{"formula": "hexagonal NaRh₃B₂", "sg": "P6/mmm", "xc": "r2SCAN", "formation energy from the elements [eV atom⁻¹]": -0.4}
{"formula": "rhombohedral AgBiCl₆", "sg": "R-3", "xc": "HSE06", "theoretical direct band gap [eV]": 0.21}
{"formula": "Ti2Ta3WOs4", "sg": "Cmmm", "xc": "PBE", "theoretical energy band gap [eV]": 0.0}
{"formula": "tetragonal Ag₂CdGeS₄", "sg": "I-42m", "xc": "DD-RSH-CAM with spin-orbit coupling", "theoretical DD-RSH-CAM minimum direct gap minus fundamental gap [eV]": 0.00}